MACE-MPA-0 (machine-learned potential) run on Zr2Nb2C3 (space group R-3m), neutral Nb-on-Zr antisite, 28-atom cell, from the pure elements finished: defect formation energy = 0.43 eV
MACE-MPA-0 (machine-learned potential) run on rhombohedral double perovskite Ba₂BiTaO₆, neutral Oᵢ center, 40-atom host supercell, chemical potentials taken from the elemental phases finished: defect formation energy = 0.68 eV
vdW-DF2 run on orthorhombic HgNO₃I (space group Pnma), neutral Cuᵢ center, 48-atom host supercell, chemical potentials taken from the elemental phases (remark: doubtful: it includes the strain energy of another functional's geometry) finished: defect formation energy = 1.31 eV
optB88-vdW run on monoclinic TiPt₃SSe₇ (space group Cm), neutral V(Pt) center (site 1 of 3), 24-atom host supercell, chemical potentials taken from the elemental phases (remark: doubtful: it includes the strain energy of another functional's geometry) finished: defect formation energy = 2.80 eV